{"formula": "YPd3Sn2", "sg": "P63/mmc", "xc": "r²SCAN", "absorptive part of the interband relative permittivity at 0.5 eV": 73, "absorptive part of the interband relative permittivity at 0.75 eV": 37, "absorptive part of the interband relative permittivity at 1 eV": 27, "absorptive part of the interband relative permittivity at 1.25 eV": 18, "absorptive part of the interband relative permittivity at 1.5 eV": 17, "absorptive part of the interband relative permittivity at 2 eV": 13}
{"formula": "Mn2Ru", "sg": "Fd-3m", "xc": "r²SCAN", "NN Mn–Mn separation [Å]": 2.41, "nearest-neighbour Mn–Ru distance [Å]": 2.83}
{"formula": "Cs2MgS2", "sg": "Ibam", "xc": "r2SCAN+SOC", "r²SCAN bandgap including SOC [eV]": 3.44}
{"formula": "NiSe3O9", "sg": "Cc", "xc": "r2SCAN+U", "pressure coefficient of the band gap dE_g/dP [meV/GPa]": -13.3, "calculated ∂Eg/∂(ln V) [eV]": 0.48, "volume scaling exponent of the magnetic moment": -0.03, "bulk modulus B [GPa]": 36.3}